Computed values

Within DFT-PBEsol, ordered Mg0.25Cd0.75Se in R3m (remark: without LO-TO splitting) is found to have a highest phonon wavenumber at q = 0 (without LO–TO splitting) of 291 cm^-1.

WYN3 in R3c (under 10 GPa) was studied in WC, where its calculated direct gap E_g,dir equals 1.631 eV.

wurtzite HgTe was studied in PET-OMAD-S (machine-learned potential), where its formation energy equals -0.13 eV/atom. In the lab, HgTe (F-43m) shows a formation enthalpy of -33.9 kJ/mol (298 K).

SnZr5 in Cmmm was studied in DFT-HSE06 (remark: without LO-TO splitting), where its highest phonon wavenumber at q = 0 (without LO–TO splitting) equals 203 cm^-1.

Within PBEsol+D3(BJ)+SOC, CsHS in P2_1/m ((010)-plane biaxial strain: +1%, cell clamped out of plane) is found to have a calculated direct gap E_g,dir of 2.963 eV.

RbNaZn2Sb2 in P-3m1 was studied in SCAN, where its calculated band-gap energy equals 0.53 eV.

Cr2TaN in Cmmm was studied in RPA@r²SCAN, where its formation energy equals -0.43 eV/atom.

LiCuInAlTe4 in I-4 (+2% uniaxial strain along [110]) was studied in DFT-PBEsol, where its calculated band-gap energy equals 1.13 eV.

Within r²SCAN+SOC, ZnAuNiY in R3m is found to have a D(E) averaged from about 0.2 eV below to about 0.2 eV above E_F of 0.531 states/eV per atom and an average electron speed at the Fermi level of 5.383 10⁵ m/s.

Within DFT-r2SCAN, K2NaIrH6 in Fm-3m (-0.8% biaxial strain in the (110) plane) is found to have an E_strain of 0.388 meV per atom and an average in-plane normal stress (+ tensile, − compressive) of -0.612 GPa.

Within DFT-PBEsol, ZnAgAu2 in Pm is found to have a cell parameter a of 2.857 Å, a b of 4.294 Å, a c-axis length of 5.447 Å, a ρ_calc of 14.55 g/cc, an average nearest-neighbor distance of 2.657 Å and a lattice angle β of the conventional cell of 104.4 °.

Within MACE-MPA-0 (machine-learned potential), Ta3Sb2 in R-3m (in the unit cell of Sc3Sb2) is found to have a softest optical mode frequency at q = 0 (negative if unstable) of -36.70 cm^-1.

ordered Ta0.25Nb0.75S2 in C2/m was studied in r²SCAN+D3(BJ), where its formation energy equals -1.26 eV/atom.

CuIn2 in Fm-3m was studied in SevenNet-0 (machine-learned potential), where its formation energy equals -0.01 eV/atom.

Ga2Cs2Br3Cl3 in P1 was studied in DFT-PBEsol, where its formation energy equals -1.47 eV/atom.

Within DFT-r2SCAN, Cd2Ge2PSbAs2 in C2 is found to have a calculated band-gap energy of 0.19 eV.

Within DFT-HSE06, BaRaPdO3 in C2/c (remark: doubtful: the cell and its end members may not have kept one structure) is found to have a mixing enthalpy with respect to Immm Ra2PdO3 and Immm Ba2PdO3 of 5.326 meV per atom.

V6C3N2 in C2/m (in the unit cell of Ti6C3N2) was studied in r²SCAN+SOC, where its D(E) averaged from about 0.4 eV below to about 0.4 eV above E_F equals 0.693 states/eV per atom.

PdPt in P-6m2 was studied in PET-OMat-S (machine-learned potential), where its formation energy equals -0.01 eV/atom.

Within PET-OMat-S (machine-learned potential), In4N2PBi in P3m1 is found to have a softest optical mode frequency at q = 0 (negative if unstable) of 24.28 cm^-1.

Within DFT-PBEsol, Y2PtSi in Amm2 is found to have a D(E) averaged from about 0.2 eV below to about 0.2 eV above E_F of 0.662 states/eV per atom, an average electron speed at the Fermi level of 3.027 10⁵ m/s, a shear modulus (VRH average) of 41.85 GPa, an isotropic Young's modulus in the Voigt–Reuss–Hill (VRH) scheme of 110.1 GPa, a direction-averaged ω_p of 2.785 eV and a (ρλ)_avg over directions of 22.39 10⁻¹⁶ Ω m².

Tl6Si5 in R-3c was studied in DFT-r2SCAN, where its formation energy equals 0.52 eV/atom.

Within MS0, SnMgF6 in Fm-3m is found to have a CBM effective mass of 0.62 m_0.

Within PET-OMat-S (machine-learned potential), ordered Ba0.5Sr0.5Zn2 in P6/mmm is found to have a formation energy of -0.24 eV/atom.